Simulation summary

We ran r²SCAN+D3(BJ) on BaBi4O6Br2 (space group I4/mmm) and found that its a is 3.965 Å, its c is 32.47 Å, its ρ is 7.995 g cm⁻³ and its average nearest-neighbor distance is 2.427 Å.

We ran AM05 on Ti3Co4Pt (space group R-3m) and found that its formation energy from the elements is -0.48 eV/atom.

We ran HSE06 on ScC2 (space group C2/c) and found that its formation energy from the elements is -0.22 eV/atom.

When CoNi4 (space group R-3m) (+2.4% uniaxial strain along [0001], other dimensions held) is calculated with r²SCAN-L, the DOS near EF (about ±0.2 eV) is 1.226 states/eV per atom, the spin polarization near the Fermi level is -74.64 % and the highest spin magnetic moment among all atomic sites is 1.759 Bohr magnetons.

We ran SevenNet-l3i5 (machine-learned potential) on Gd4PtHg2Ga (space group Pmmm) (-1.5% uniaxial strain along [010]) and found that its average volume per atom is 24.9 Å^3/atom.

When Hf2SnSSe5 (space group P3m1) is calculated with HSE06+D3(BJ), the theoretical band gap is 1.09 eV.

When UFe3B2 (space group P6/mmm) (+4.5% biaxial strain in the (0001) plane, other dimensions held) is calculated with PBEsol, the DOS near EF (about ±0.2 eV) is 0.939 states/eV per atom, the energy difference ΔE with respect to the unstrained lattice is 76.67 meV/atom and the ⟨σ∥⟩ (tension positive) is 23.58 GPa.

We ran r²SCAN+D3(BJ) on N (space group P63/mmc) (remark: doubtful) and found that its reciprocal of the direction-averaged inverse hole effective mass is 3.120 m_0.